Computed values

SrCaMgIn7 [P-4m2] by r2SCAN -> formation energy -0.37 eV atom⁻¹
trigonal Hf$_{2}$NiCu$_{3}$AlGa [P3m1], pressure: 2.5 GPa by PBEsol -> electronic DOS in a window of about ±0.4 eV centered on the Fermi energy 0.427 states/eV per atom